First-principles data

Experiment gives Ra (Im-3m) a density of 5.5 g/cm³ (bcc, 293 K) and a cohesive energy of 160 kJ/mol (0 K). r²SCAN gives body-centered cubic radium a mass per unit volume of 5.17 g cm⁻³, a formation energy with respect to competing phases of 0 meV/atom, a cohesive energy of 1.46 eV per atom and a total density of states (TDOS) at E_F of 1.02 per eV per atom.
r²SCAN predicts that RbCuO (I4/mmm, No. 139) has a mass per unit volume of 4.19 g cm⁻³, a formation energy with respect to competing phases of -56 meV/atom and a cohesive energy of 3.55 eV per atom.
GGA-PBE gives TiFeAl (Cmcm, No. 63) a mass per unit volume of 5.12 g cm⁻³, a formation energy with respect to competing phases of 64 meV/atom, a cohesive energy of 4.92 eV per atom and a total density of states (TDOS) at E_F of 0.95 per eV per atom.
r²SCAN predicts that UCo2B2 (I4/mmm, No. 139) (ISPIN = 1) has a mass per unit volume of 11.42 g cm⁻³, a cohesive energy of 5.79 eV per atom and a total density of states (TDOS) at E_F of 0.382 per eV per atom.
r²SCAN gives MnCrS2 (Pmma, No. 51) a mass per unit volume of 4.23 g cm⁻³, a formation energy with respect to competing phases of 68 meV/atom and a cohesive energy of 4.11 eV per atom.
r²SCAN predicts that Cs2Na3TlO4 (Ibam, No. 72) has a mass per unit volume of 5.00 g cm⁻³, a formation energy with respect to competing phases of 43 meV/atom and a cohesive energy of 3.07 eV per atom.
r²SCAN predicts that Pt4Sn6Sb3Te3 (R3) has a mass per unit volume of 8.72 g cm⁻³, a cohesive energy of 3.97 eV per atom and a total density of states (TDOS) at E_F of 0.29 per eV per atom.
GGA-PBE gives YAuH2 (P-6m2, No. 187) a mass per unit volume of 8.98 g cm⁻³, a cohesive energy of 3.25 eV per atom and a total density of states (TDOS) at E_F of 0.25 per eV per atom.
In the lab, In2Te3 (F-43m) shows a density of 5.798 g/cm³ (X-ray) and a cohesive energy of 2.72 eV per atom (heats of formation). r²SCAN predicts that indium(III) telluride (Imm2, No. 44) has a mass per unit volume of 5.45 g cm⁻³ and a cohesive energy of 2.77 eV per atom.
Experiment gives CaFe2O4 (Pnma) a density of 4.68 g/cm³. r²SCAN gives calcium ferrite (R-3m, No. 166) a mass per unit volume of 4.15 g cm⁻³ and a cohesive energy of 5.35 eV per atom.
r²SCAN predicts that LaGa2 (P6/mmm, No. 191) has a mass per unit volume of 6.44 g cm⁻³, a formation energy with respect to competing phases of -73 meV/atom, a cohesive energy of 4.02 eV per atom and a total density of states (TDOS) at E_F of 0.45 per eV per atom.
r2SCAN+rVV10 predicts that NdSnSb2 (Cmcm) (no spin) has a mass per unit volume of 6.79 g cm⁻³ and a total density of states (TDOS) at E_F of 0.403 per eV per atom.
r²SCAN gives CrThN3 (P4mm) a mass per unit volume of 8.73 g cm⁻³, a formation energy with respect to competing phases of 223 meV/atom and a cohesive energy of 5.82 eV per atom.
r²SCAN predicts that Na2ZnH4 (Fddd, No. 70) has a mass per unit volume of 2.16 g cm⁻³, a formation energy with respect to competing phases of -26 meV/atom and a cohesive energy of 2.08 eV per atom.
r²SCAN predicts that LaRu2P2 (I4/mmm, No. 139) (ISPIN = 1) has a mass per unit volume of 7.53 g cm⁻³, a cohesive energy of 5.81 eV per atom and a total density of states (TDOS) at E_F of 0.54 per eV per atom.
r²SCAN predicts that zinc tin nitride (Pm, No. 6) has a mass per unit volume of 6.54 g cm⁻³ and a formation energy with respect to competing phases of -65 meV/atom.
r2SCAN+U gives FeB2O4 (C2, No. 5) a mass per unit volume of 3.93 g cm⁻³ and a formation energy with respect to competing phases of 46 meV/atom.
r²SCAN gives NpSeS (Cmcm, No. 63) a mass per unit volume of 8.00 g cm⁻³, a formation energy with respect to competing phases of -38 meV/atom, a cohesive energy of 5.10 eV per atom and a total density of states (TDOS) at E_F of 0.63 per eV per atom.
r²SCAN predicts that HoRu2Ge2 (I4/mmm, No. 139) has a mass per unit volume of 9.73 g cm⁻³, a formation energy with respect to competing phases of -70 meV/atom and a total density of states (TDOS) at E_F of 0.44 per eV per atom.
r2SCAN+rVV10 gives rhombohedral double perovskite Ba2BiTaO6 a mass per unit volume of 8.09 g cm⁻³ and a cohesive energy of 6.08 eV per atom.
In the lab, LiHSO4 (P21/c) shows a density of 2.123 g/cm³ (given as specific gravity). r2SCAN+rVV10 gives lithium hydrogen sulfate (P1, No. 1) a mass per unit volume of 2.30 g cm⁻³, a formation energy with respect to competing phases of 39 meV/atom and a cohesive energy of 4.26 eV per atom.
r²SCAN predicts that BaYCuFeO5 (P4mm, No. 99) has a mass per unit volume of 6.14 g cm⁻³, a formation energy with respect to competing phases of -20 meV/atom and a cohesive energy of 5.65 eV per atom.
r²SCAN predicts that LiNbN2 (R-3m, No. 166) has a mass per unit volume of 5.10 g cm⁻³ and a cohesive energy of 5.50 eV per atom.
r²SCAN predicts that Na3Ba2V2Se8 (P-4, No. 81) has a mass per unit volume of 3.97 g cm⁻³, a formation energy with respect to competing phases of 62 meV/atom and a cohesive energy of 3.79 eV per atom.